Calculated properties

Q: What does LAK on r2SCAN geometries give for an O atom (bonded to 1 In, 1 Ga and 2 Zn; 2.78 Å from the defect) at an O vacancy with one H 2.4 Å away (charge -1; as H on metal; the missing O was bonded to 3 Ga; the metals nearest to the vacant site are Ga at 1.4 Å, Zn at 2.0 Å, Ga at 2.3 Å, Zn at 3.0 Å and Ga at 3.2 Å) in amorphous In-Ga-Zn oxide (In:Ga:Zn = 1:2:1) (remark: such values missed their lab check; a learned potential made the glass; metals trap two of the electrons, and in HSE06 such forms are almost never as stable as charge +1)?
A: The oxygen-17 quadrupolar coupling C_Q is -3.08 MHz.

Task: estimate the HSE06 (relaxed in HSE06) result for substitutional F at the O site in amorphous InGaZnO4 (at an O site originally bonded to Ga at 1.83 Å, In at 2.11 Å, In at 2.18 Å, In at 2.27 Å) (remark: a learned potential made the glass; not checked against measurements; one site in one model).
Answer: Fermi level, counted upwards from the conduction band minimum, at which the ion takes two electrons and parts into a neutral O vacancy and a distant ion (charge +1) 0.39 eV

Q: What does ωB97M-V/C-PCM//B3LYP-D4 give for neutral-water hydrolysis of the Si-N bond of Si(NH2)2-NH in the Si(NH2)2NH(SiH2NH)3 ring (a silicon nitride cluster) (3 further explicit waters, in pure water, associative path) (remark: this method missed its lab check)?
A: The ΔG(isolated reactants → Si–N cleavage TS4) at 25 °C is 44.2 kJ mol⁻¹ and the Gibbs energy ΔG of the post-reactive complex relative to the reactants at infinite separation (25 °C) is -20.7 kJ mol⁻¹.

Q: What does ωB97M-V//ωB97X-D3(BJ) give for gas-phase silyl group transfer between SiH2I2 and SiH2Cl2 producing SiHCl2SiHI2 and H2?
A: The Eckart tunneling coefficient of the highest-lying transition state at 100 °C is 3.5, the Eckart tunneling coefficient of the highest-lying transition state at 200 °C is 2, the Eckart tunneling coefficient of the highest-lying transition state at 300 °C is 1.6 and the Eckart tunneling coefficient of the highest-lying transition state at 400 °C is 1.4.